hexagonal Na3Sb (P63/mmc), (0001) surface, 18.9 Å film by DFT (LDA) => IP 3.02 eV [experiment: Na3Sb (P63/mmc): ionisation energy 3.1 eV (film, effective photoemission threshold of photocathode)]